Calculated properties

Crystal  Space group  Method  Magnetization M [μ_B/atom]
hexagonal Ni<sub>3</sub>In<sub>2</sub>Sb  P6/mmm  r2SCAN meta-GGA  0.00